Formula	Space group	System	experimental value	Theory	Electron affinity χ [eV]
wurtzite AlN	P63mc	(10-10) surface, 10.8 Å film	AlN (P63mc): electron affinity = 1.9 eV	HSE06@PBE	2.64
tetragonal F<sub>2</sub>Sn	-	(001) surface plane, 6.1 Å film	-	DFT-PBEsol	2.96
wurtzite CdSe	P6<sub>3</sub>mc	(10-10) surface plane, 7.5 Å film	CdSe (hexagonal, P63mc): electron affinity = 4.95 eV	DFT-PBE	4.26
GeSn	R-3m	(11-20) surface plane, 4.3 Å film, hydrogen-capped	-	DFT-PBE	3.16
HfSe<sub>8</sub>SnZr<sub>2</sub>	C2/m	two-dimensional structure, 2 layers	-	PBE+D3(BJ)	5.62
InGaN2	-	(11-20) film, about 8 Å thick (on the ordered crystal's own axes), with Bi for the outermost In	-	DFT (LDA)	3.52
PtS	P42/mmc	(101) surface, 18.3 Å film	-	DFT-PBE	5.08
BiGeSbTe4	P2_1/m, no. 11	isolated sheet, 1-layer	-	HSE06@PBE	3.95